First-principles data

DFT-HSE06 gives triclinic Hg2CdZn2Se2Te3 in P1 (Cm-ordered, unlike-pair fraction 46%) (remark: doubtful: it includes the strain energy of another functional's geometry) a relative energy taking the Cm atomic ordering with 54% unlike-species pairs as zero of 0.090 meV atom⁻¹.